Computed values

Crystal, Symmetry, Case, Theory, E_f [eV]
Na3LaCl6, R-3, "neutral Na interstitial, 30-atom cell, from the pure elements", MACE-MPA-0 (machine-learned potential), -0.77